According to r²SCAN, trigonal Ru2ZnO6 (space group P321) has an E_f of -1.1 eV/atom.

According to r²SCAN, cubic AlHfAu2 (space group Fm-3m) has an E_f of -0.5 eV/atom.

At the HSEsol level, trigonal Ti8Ca7GeTe8O48 (space group P312) shows an E_f of -2.3 eV/atom.

At the r²SCAN level, orthorhombic CuPt5 (space group Cmmm) shows an E_f of -0.1 eV/atom.

At the r²SCAN level, rhombohedral Al31CuO48 (space group R3) shows an E_f of -3.2 eV/atom.

According to r²SCAN, hexagonal BiCuSr (space group P63/mmc) has an E_f of -0.6 eV/atom.

According to HSE06+D3, monoclinic HgAg2GeSe3S (space group Cm) has an E_f of -0.3 eV/atom.

According to r²SCAN, Mg32TaNb15O72 (space group P3) has an E_f of -3.0 eV/atom.

At the r2SCAN+rVV10 level, CuP10 (space group P-1) shows an E_f of -0.1 eV/atom.

At the r2SCAN+rVV10 level, zincblende CdSe shows an E_f of -0.7 eV/atom. In the lab, CdSe (α (hexagonal), P63mc) shows a formation enthalpy of -136 kJ/mol (298 K).

According to r2SCAN+rVV10, monoclinic UCrSe4 (space group P2/m) has an E_f of -1.1 eV/atom.

According to PBEsol, tetragonal Cu15MnLa16Sb32 (space group I-42m) has an E_f of -0.7 eV/atom.

At the r2SCAN+rVV10 level, trigonal Pb2GeTeSe2 (space group P3m1) shows an E_f of -0.4 eV/atom.

According to r²SCAN, cubic Bi3YO6 (space group Ia-3) has an E_f of -1.8 eV/atom.

At the r2SCAN+rVV10 level, orthorhombic BiYCaSe4 (space group Pnma) shows an E_f of -1.6 eV/atom.

At the r²SCAN level, orthorhombic TiMg (space group Cmme) shows an E_f of 0.0 eV/atom.

According to r2SCAN+rVV10, CdAlSbS (space group Cc) has an E_f of -0.5 eV/atom.

According to r2SCAN+rVV10, orthorhombic CdBa2S3 (space group Pnma) has an E_f of -1.9 eV/atom.

At the r2SCAN+rVV10 level, Ti4SnO10 (space group P-1) shows an E_f of -3.1 eV/atom.

According to r²SCAN, Sr2Au3Ga2 (space group Cmcm) has an E_f of -0.7 eV/atom.

At the r²SCAN level, monoclinic Nb4PbSr23O32 (space group Cm) shows an E_f of -2.9 eV/atom.

At the r2SCAN+rVV10 level, Li4Sr3Si2N6 (space group C2/m) shows an E_f of -1.1 eV/atom.

According to r2SCAN+rVV10, orthorhombic TaTl3Se2S2 (space group Fmm2) has an E_f of -0.7 eV/atom.

According to PBEsol, orthorhombic HfCaO3 has an E_f of -3.4 eV/atom. When it is measured, the formation enthalpy is -433 kcal/mol, or -3.755 eV/atom (298 K).

At the HSE06 level, Lu3Ga5O12 (space group Ia-3d) shows an E_f of -2.6 eV/atom.

According to r2SCAN+rVV10, Zn3Ta2O8 (space group C2/c) has an E_f of -2.5 eV/atom.

At the r²SCAN level, rhombohedral W2Ba3O9 (space group R-3c) shows an E_f of -2.9 eV/atom.

According to r²SCAN, orthorhombic Nb2Bi2SrO9 (space group Cmc21) has an E_f of -2.5 eV/atom.

According to r2SCAN+rVV10, BeAl2SiN4 (space group Pc) has an E_f of -1.5 eV/atom.

According to r²SCAN, BaW2O6 (space group Cmcm) has an E_f of -2.6 eV/atom.

At the r²SCAN level, CaAl2Si2-type BaCd2As2 (space group P-3m1) shows an E_f of -0.8 eV/atom.

At the r²SCAN level, hexagonal IrCo (space group P-6m2) shows an E_f of 0.0 eV/atom.